Calculations on a neutral Te-on-W antisite (site 1 of 2) in W2TiMoTe8 (Pmm2) (24-atom cell, from the pure elements) with DFT (r2SCAN) (remark: doubtful: it includes the strain energy of another functional's geometry) yield a formation energy of 2.8 eV.
Calculations on a neutral Mo interstitial (Mo_i) in WMo2VTe8 (P-6m2) (vs. pure elements, 36 atoms/cell) with MACE-MPA-0 (machine-learned potential) (remark: doubtful: it includes the strain energy of another functional's geometry) yield a formation energy of 1.2 eV.